ωB97M-V//r²SCAN+rVV10 with a CCSD(T) cluster correction gives the etch step (*NH)3SiF + HF(g) + NH3(g) → (*NH)2SiF2 + *NH2 + NH3(g) (HF breaking the Si-N back bond, with NH3 as the proton's relay; NH in place of three of the site's O neighbours) on α-cristobalite SiO2(101) with 4.9 single silanols per nm² (1.63 nm² cell) (remark: not checked against measurements) a reaction energy from the separated reactants to the separated products of -0.48 eV, a reaction energy to the adsorbed products, referenced to the separated reactants, excluding desorption of -1.02 eV and a reaction energy of the product desorption step of 0.54 eV.